Computed values

DFT (PBEsol) run on Cu₂HgHfS₄ in I4̄2m, #121 (remark: without LO-TO splitting) finished: highest zone-center phonon frequency = 371 cm⁻¹
DFT (PBE) run on ordered Ge₀.₁₂₅Si₀.₈₇₅ in R3, #146 finished: volume = 18.8 Å³ per atom
DFT-LDA run on 2H-silver gallate in P6₃/mmc, #194 finished: lowest optical phonon at the zone centre (negative if imaginary) = 34.98 cm⁻¹, mean electronic relative permittivity = 6.254, long-wavelength refractive index (mean over directions) = 2.501, birefringence (extraordinary less ordinary index) = -0.209
MACE-MPA-0 (machine-learned potential) run on Zn₅MnSe₂Te₄ in Cm, #8 finished: shear modulus (Hill average) = 20.34 GPa, Young's modulus (Hill average) = 53.38 GPa